At the HSE06 ΔSCF on r2SCAN+rVV10 geometries level, a surface Hf atom (bonded to 6 O, and to F of the adsorbate; 1.5 Å below the adsorbate-free surface's top heavy atom; one of 2 alike) beside reacted XeF2 (split into Xe (on Hf) and 2 × F (on Hf)) on hydroxylated (-111) surface of monoclinic HfO2 with 2.3 terminal and 2.3 bridging OH groups per nm² (adsorption density 0.76 nm⁻²) (remark: its lab check passed, but had no case like this; its calibration, in a metal, may not carry over; other products may be lower; less sure for a transition metal in a compound) shows a core-level Hf 4f7/2 binding energy (from the vacuum level of the adsorbate-free surface, calibrated to one measured line) of 21.33 eV.
At the r2SCAN+rVV10 level, the etch step H2O2(g) → H2O (near the surface, with no covalent bond to it) + O (on the site's own Si and its neighbour Si), with the surface's Si-Si (the named bond) parted (the first reaction of H2O2 near the Si-Si dimer bond of (*O)(*Si)(*SiH)SiH; O inserted in one of its back bonds) on Si(100)-(2×1) surface with every surface dimer terminated by one H per atom (1.18 nm² supercell) (remark: this method missed its lab check on barriers; another bond may react more easily) shows an activation barrier (from the adsorbed state) of 0.52 eV, a transition-state energy (relative to the separated reactants) of 0.15 eV, a reverse barrier of 5.97 eV and an overall barrier (largest rise from any state to a later one) of 0.52 eV.
According to r2SCAN, a Zn atom (bonded to 4 O; 3.61 Å from the defect) at an O vacancy (charge 0; the missing O was bonded to 1 In, 1 Ga and 2 Zn; nearest metals Ga at 1.6 Å, Zn at 1.7 Å, In at 2.4 Å, Zn at 2.6 Å and Zn at 3.3 Å) in amorphous In-Ga-Zn oxide (In:Ga:Zn = 1:1:4) (remark: such values missed their lab check; a learned potential made the glass) has a quadrupole coupling C_Q of ⁶⁷Zn of 14.4 MHz and a field-gradient asymmetry η of 0.63.
At the HSE06-D3//r2SCAN+rVV10 level, AlCl3 adsorbed on bare β-Ga2O3(010) (coverage 0.73 per nm², intact) (remark: not checked against measurements; the surface is metastable, as it has a lower form; at best metastable, as a reacted form is lower in r2SCAN+rVV10) shows an adsorption energy (against half a free Al2Cl6 molecule) of -3.02 eV.
At the optB88-vdW//rev-vdW-DF2 level, Mo(C6H6)2* → Mo(C6H6)* + C6H6* on Si-terminated Mo3Si(110) (remark: the same calculation in rev-vdW-DF2 missed its lab check; the path may rise further; only an estimate, as no saddle converged) shows an activation barrier from the adsorbed reactant of 2.22 eV and an energy of the transition state relative to the gas-phase reactant of 1.12 eV.
At the DD-r2SCAN + one-dimensional multiphonon theory with HSE06 coupling level, the point defect V_Si in hafnon (HfSiO4) (N↑ − N↓ equivalent to 2 μB at q = -2 and 1 μB at q = -3) (remark: one charge is never the lowest (negative U); the spin is unsure; from an extrapolated curve; other routes probably dominate; such values missed their lab check badly, and real capture can be far faster) shows a direct multiphonon capture cross-section at 300 K (hole capture at charge -3) of 4.3e-21 cm².
According to r2SCAN on r2SCAN+rVV10 geometries, one He atom in organosilicate glass (SiCOH) with 25% of the bridging O atoms replaced by CH2 (Si32C16O48H32 supercell) (site of lowest insertion energy in one supercell, nearest atom of the unperturbed glass 2.57 Å from its center, tightest contact He–H 2.59 Å) (remark: not checked against measurements; the glass is a bond-switching model) has a solution energy (from the free gas, negative if bound) of 0.00 eV.
According to transition-state theory on optB88-vdW//r2SCAN+rVV10 (no better than guessing on published processes), the initial uptake of MoCl5 with no inhibitor on bare Co(0001) versus amorphous SiO2 with 4.1 OH per nm² (precursor at 10 Pa) (remark: r2SCAN+rVV10 missed its lab check on sticking probabilities; first steps on ideal surfaces, not a film's selectivity; one patch of a glass that a learned potential made; the slab has a lower form; this approach missed its lab check on selectivity; uptake on Co(0001) may be too high; uptake on SiO2 may be too low) has a log10 of the uptake rate on Co(0001) over that on SiO2 (250 °C) of 0.0, a log10 of the uptake rate on Co(0001) over that on SiO2 (400 °C) of 0.4 and a log10 of the uptake rate on Co(0001) over that on SiO2 (550 °C) of 1.0.
According to RPBE, N segregated at the Σ9 (221)[1-10] symmetric tilt grain boundary in fcc Ir (0.89 nm² per solute atom) (remark: only its sign in r2SCAN was checked against measurements) has a Rice-Wang change in the work of separation per solute atom (negative if embrittling) (solute at its most stable site on either fracture surface) of -2.40 eV.
According to optB88-vdW//r2SCAN+rVV10, the reaction Hf(NEtMe)4 → C12H31HfN4* + H* (by C-H scission; Hf(NEtMe)4 = tetrakis(ethylmethylamido)hafnium) at a full inhibitor layer of pyridine (bound by pyridine → C5H4N* + ½ H2; 4.7 per nm²) on pristine Cu(111) (surface cell area 1.48 nm²) (remark: not checked against measurements; a higher saddle may lie on the way; the inhibitors move aside, over an unknown barrier) has a transition-state energy (relative to the separated reactants) of 1.94 eV, an activation barrier (from the adsorbed state) of 2.88 eV and a shift of the transition-state energy by the inhibitor (inhibited less uninhibited surface, each at its best site) of 2.86 eV.
According to harmonic transition-state theory on optB88-vdW//rev-vdW-DF2, *CH2N → *CH2 + *N over W(110) (remark: the same calculation in rev-vdW-DF2 missed its lab check on barriers) has a log10 of the forward rate constant in s⁻¹ (200 °C) of 3.9, a log10 of the forward rate constant in s⁻¹ (300 °C) of 5.6, a log10 of the forward rate constant in s⁻¹ (400 °C) of 6.7 and a log10 of the backward rate constant in s⁻¹ (300 °C, per site at unit coverages) of -1.9.
At the ωB97M-V//r2SCAN+rVV10 level, the reaction SiH4(g) → SiH3* + H* (dissociative adsorption; SiH3 goes to the As atom and H to the Ga atom) at two top atoms that surface each other across a trough (bare Ga and bare As) on clean GaAs (110) facet (1.35 nm² supercell) (remark: not checked against measurements) shows an adsorption energy before reaction (negative if bound) of -0.38 eV and a reaction energy (from the separated reactants to the product) of -0.28 eV.
According to B2GP-PLYP-D3(BJ)//ωB97X-D3(BJ), the NiPr2⁻ + InH2 fragmentation channel in DEA to gaseous InH2(NiPr2) (remark: not checked against measurements) has a thermochemical threshold energy at 0 K of 2.04 eV.
According to r2SCAN on r2SCAN+rVV10 geometries, strontium substituted on the zirconium site at the 180° domain wall on (010) in ferroelectric Pca2_1 ZrO2 (opposite tetragonal-mode signs in the two domains, no polar-layer offset (locally Pbca), q = -2, defect at nonpolar parent coordinates (0, 0, 0), 54 Å² of DW per defect) (remark: not checked against measurements; uncorrected for its images' field, which can attract the wall) has a binding energy to the wall (positive if they attract) of 0.112 eV and a size of its energy difference between the two domains of 0.000 eV.
At the r2SCAN+rVV10//rev-vdW-DF2 level, atomic I adsorbed on N-terminated ε-TaN(10-11) (remark: the same calculation in rev-vdW-DF2 missed its lab check on binding energies) shows a harmonic free energy of adsorption at 10 Pa (200 °C) of -2.99 eV, a harmonic free energy of adsorption at 10 Pa (300 °C) of -2.79 eV and a harmonic free energy of adsorption at 10 Pa (400 °C) of -2.58 eV.
According to DD-r2SCAN, Ni on Ge's site in rutile GeO2 in P42/mnm (in its lowest form at each charge) (remark: not checked against measurements) has a transition level above valence band (0/-1) of 1.60 eV, a pressure coefficient of the transition level's height above the valence band (0/-1) of 28 meV/GPa and a pressure coefficient of the transition level's depth below the conduction band (0/-1) of 24 meV/GPa.